Simulation summary

1. Ge(100)-(2×1), with one SH and one H on each dimer, and every SH on the same side of the row, recoil ejection of Ge(SH) from the surface, kick along the outward normal to the group Ge(SH) as a whole, which has 3 Ge-Ge bonds to the surface and whose Ge lies 2.38 Å below the highest atom, 1.28 nm² cell at 0 K, one trajectory after a recoil of 6.926 eV: r2SCAN molecular dynamics increase in potential energy at t = 16.19 fs 0.87 eV, increase in potential energy at t = 31.59 fs 2.25 eV, increase in potential energy at t = 51.39 fs 3.54 eV, increase in potential energy at t = 73.39 fs 4.20 eV, increase in potential energy at t = 101.99 fs 4.37 eV, increase in potential energy at t = 134.12 fs 4.70 eV
2. Ru(0001) with one fcc-bound H atom per top-layer Ru atom, Si atom (in C7H20NSi, which has no bond to the surface; bonded to 3 C and N) of reacted SiMe3(NEt2) (turned into C7H20NSi (with H from the slab, with no bond to the surface)), at a coverage of 0.99/nm²: PBEsol ΔSCF on r2SCAN+rVV10 geometries (remark: its lab check passed, but had no case like this; other products may be lower; the hole is probably overscreened in this small cell; a charge-transfer final state, so the main line may lie higher) Si 2p3/2 binding energy (referenced to the Fermi level, calibrated to one measured line) 102.45 eV